Computed values

PET-OMAD-S (machine-learned potential) run on TiSiC2 (P3m1), P3m1 order with 38% unlike pairs finished: volume = 11.6 Å³ per atom